Simulation summary

PET-OMAD-S (machine-learned potential) predicts that cubic Al12Mo (001) (space group Im-3) (11.4-Å-thick slab) has a surface formation energy of 1.27 J m⁻².
DFT-PBEsol predicts that a Pt-on-Ni substitution in L10 FeNi (doped with 6.25% platinum and biaxially strained by +0.75% in the (001) plane) has a lattice parameter a of 2.502 Å, a unit cell dimension c of 3.522 Å, a mean dopant–neighbour distance over the 12 closest atoms of 2.546 Å and a per-atom volume change ΔV/V0 of 1.114 %.
AM05 predicts that alpha-Si2Th has an average DOS within approximately ±0.4 eV of the Fermi level of 0.688 states/eV per atom.
PBE+D3(BJ) predicts that a (001) film of SnO2 (about 8 Å thick, with Ge for the outermost Sn) has an ionization potential (IP) of 7.37 eV.
RPBE predicts that monoclinic In4STe3 (space group Pm) (remark: doubtful: the gap is so narrow that the bands may be inverted) has an effective mass of electrons of 0.13 m₀.
DFT-PBEsol gives rhombohedral F3In (11-20) (space group R-3c) (5.4-Å-thick slab) a surface formation energy of 0.70 J m⁻².
PET-OMat-S (machine-learned potential) gives monoclinic As3Ge2PZn2 (space group C2) a Voigt–Reuss–Hill shear modulus of 40.12 GPa, a polycrystalline Young's modulus (Hill) of 98.95 GPa, an ω_max(Γ) of the simulation cell of 338.1 cm-1, an energy of mixing ΔE_mix (reference states: ZnGeAs2 and ZnGeP2, both in space group I-42d) of 4.126 meV/atom, a Voigt-Reuss-Hill Poisson ratio ν_VRH of 0.233 and a longitudinal sound speed in the polycrystalline material of 4.872 km/s.
DFT-PBEsol predicts that orthorhombic Co3NiSi8 (space group Cmmm) has an average DOS within approximately ±0.4 eV of the Fermi level of 0.270 states/eV per atom.